{"formula": "MgBi2S4", "sg": "Pnma", "xc": "DFT-r2SCAN", "formation energy [eV per atom]": -0.74}
{"formula": "Mo3P4O14", "sg": "P-1", "xc": "DFT-r2SCAN", "magnetic moment [μB per atom]": 0.00}
{"formula": "Au4Pt23Mg7", "sg": "Cmmm", "xc": "DFT-r2SCAN", "bulk modulus [GPa]": 199}
{"formula": "Cu2MgCaP2", "sg": "P-3m1", "xc": "r2SCAN+rVV10", "shear modulus [GPa]": 49, "Young's modulus [GPa]": 125}
{"formula": "SbO5P", "sg": "C2/c", "xc": "DFT-r2SCAN", "shear modulus [GPa]": 52, "Young's modulus [GPa]": 133}
{"formula": "YKCs2H6", "sg": "Fm-3m", "case": "(210) facet", "xc": "DFT-r2SCAN", "surface energy [J/m²]": 0.31}
{"formula": "AlY3O6", "sg": "R-3", "xc": "r2SCANh", "magnetic moment [μB per atom]": 0.00}
{"formula": "Cu2NiSr3", "sg": "Cmcm", "case": "(041) facet, spin-paired calculation", "xc": "DFT-PBEsol", "surface energy [J/m²]": 0.48}
{"formula": "Cu2BaO4", "sg": "Cmmm", "xc": "DFT-r2SCAN", "formation energy [eV per atom]": -1.45}
{"formula": "ordered Mg0.75Zn0.25O", "sg": "Cm", "xc": "DFT-r2SCAN", "density [g/cm³]": 4.47, "energy above competing phases [meV/atom]": 23, "cohesive energy [eV/atom]": 4.86}
{"formula": "PdNbTe4", "sg": "P4/mcc", "xc": "r2SCAN+rVV10", "density [g/cm³]": 7.77, "energy above competing phases [meV/atom]": 88, "cohesive energy [eV/atom]": 3.90, "states at Fermi level [per eV per atom]": 0.38}
{"formula": "CrAl6O12", "sg": "R-3", "case": "(0001) facet", "xc": "HSE06, as a correction to r2SCAN+rVV10", "ionisation energy by HSE06 [eV]": 8.51, "electron affinity by HSE06 at the most stable face [eV]": 6.48}